PBE+D3(BJ) run on ordered WSe1.75Te0.25 (Pm), Bi_W defect (site 3 of 4), with 25% bismuth (remark: doubtful) finished: net spin moment of the cell = 0.346 μB, largest spin moment on one atom = 0.162 μB
PBEsol run on HfZrTi2O8 (P-1) finished: mean distance from Zr to its 6 nearest neighbours = 2.084 Å